Calculated properties

ordered Sn0.5Si0.5O2 [C222_1]
functional: SevenNet-0+D3(BJ) (machine-learned potential)
bulk modulus: 14 GPa

Pt3Ti5 [P-4m2]
functional: EAM (force field)
bulk modulus: 153 GPa

SSeSn4Te4 [P2/m]
functional: rVV10
bulk modulus: 38 GPa

Pt2CdCu [P4/mmm]
functional: MACE-MPA-0 (machine-learned potential)
bulk modulus: 162 GPa

NaIrTe2 [P-3m1]
functional: PBEsol
bulk modulus: 50 GPa

RbAsCl3F [P1]
functional: PBEsol
bulk modulus: 9 GPa

MgSc2SnO6 [R3]
functional: MACE-MPA-0 (machine-learned potential)
bulk modulus: 153 GPa

GeRh2Sb [Pmc2_1]
functional: PBEsol
bulk modulus: 162 GPa

NiSc [Pm-3m]
functional: PET-OMAD-S (machine-learned potential)
bulk modulus: 111 GPa

Mg2CdZn2O5 [I-4m2]
functional: PBEsol
bulk modulus: 126 GPa

AgICl6 [Fm-3m]
functional: LDA
bulk modulus: 39 GPa

Li4Sb2Sr [R-3m]
functional: PBEsol
bulk modulus: 32 GPa

NiAsTe [Pmn21]
functional: LDA
bulk modulus: 113 GPa

PtPdCuSn [I-4m2]
functional: MACE-MPA-0 (machine-learned potential)
bulk modulus: 144 GPa

Mg3LaAl8 [P3m1]
functional: PBEsol
bulk modulus: 65 GPa

galena (PbS) [Fm-3m]
functional: AFQMC
bulk modulus: 62 GPa
experiment: bulk modulus = 62.2 GPa (300 K)

CdMgSeTe [Cc]
functional: PBEsol
bulk modulus: 44 GPa

C3Cd2MgN6 [C2/m]
functional: PET-OMAD-S (machine-learned potential)
bulk modulus: 95 GPa

AlAs3In3Sb [Pm]
functional: PET-MAD-S 1.6 (machine-learned potential)
bulk modulus: 54 GPa

MgBi2F8 [C2/m]
functional: HSE06+D3(BJ)
bulk modulus: 71 GPa

CdO6SnZn3 [R3m]
functional: SevenNet-0+D3(BJ) (machine-learned potential)
bulk modulus: 136 GPa

PbS4Si [I-4]
functional: LDA
remark: doubtful: it relaxed to a cell whose proportions differ from the given one's by over 8%
bulk modulus: 23 GPa

Cu2MoRu3 [P4/mmm]
functional: PET-MAD-S 1.6 (machine-learned potential)
bulk modulus: 213 GPa

CuIn2Zn [P6_3/mmc]
functional: PET-OMAD-S (machine-learned potential)
bulk modulus: 61 GPa